First-principles data

Y<sub>6</sub>UO<sub>12</sub> (0001) surface [R-3] | r2SCAN | valence band maximum below the vacuum level: 6.07 eV